DFT results

We ran r2SCAN+rVV10 on SrSbO₂Cl (Cmmm) and found that its net magnetic moment μ is 0.00 μB/atom.
We ran r2SCAN+U on CuCoP₂O₇ (P1) and found that its net magnetic moment μ is 0.00 μB/atom.